Simulation summary

Within MS0, Sn₂S₂SeTe (P3m1) (-0.5% [1-100] uniaxial strain) is found to have a D(E) averaged from about 0.2 eV below to about 0.2 eV above E_F of 0.192 states/eV per atom.